Simulation summary

| formula | symmetry | case | functional | remark | VBM depth below vacuum [eV] | expt. |
|---|---|---|---|---|---|---|
| ordered GaSe0.5S0.5 | - | nanosheet | PBE | doubtful | 5.90 | - |
| PbF2 | P212121 | (001) surface, 4.0 Å film | PBEsol | - | 6.58 | - |
| β-silicon nitride(0001) | P6_3/m, No. 176 | 7.3 Å slab | r2SCAN | - | 6.02 | - |
| antimony trisulfide | - | nanosheet | PBE | - | 5.90 | - |
| CsCNO | Pnma | (100) surface, 7.8 Å film | HSE06@PBE | - | 6.67 | - |
| rock-salt silver chloride(0 0 1) | Fm-3m, No. 225 | 5.4 Å slab | PBEsol | - | 5.71 | AgCl (Fm-3m): ionisation energy = 6 eV (photoemission threshold) |
| CuPt-type In0.5Al0.5P(11-20) | - | 8.1 Å slab | PBE+D3 | - | 5.44 | - |
| Bi3SbSeSTe4 | - | nanosheet | PBE | doubtful | 5.31 | - |
| xenotime yttrium phosphate(1 1 0) | - | 4.9 Å slab | r2SCAN | - | 7.64 | - |
| CsI | - | (110) film, about 11 Å thick | LDA | - | 5.37 | - |
| ordered Sn0.5Ge0.5Se0.5Te0.5(11-20) | R3m, No. 160 | 19.1 Å slab | vdW-DF-C09 | - | 4.69 | - |
| Cd3SSeTe(1 0 0) | Imm2, No. 44 | 6.6 Å slab | PBEsol | - | 5.41 | - |
| ordered Sr0.5Ca0.5CuSb(11-20) | P-3m1, No. 164 | 4.5 Å slab | PBE | - | 3.97 | - |
| CdHfAs2O8(1 0 0) | I-4m2, No. 119 | 6.9 Å slab | PBE | - | 7.54 | - |
| orthorhombic silver aluminate(0 1 0) | - | 3.4 Å slab | RPBE | - | 6.02 | - |
| ordered HfSTe0.25Se0.75 | - | nanosheet | PW91 | - | 5.37 | - |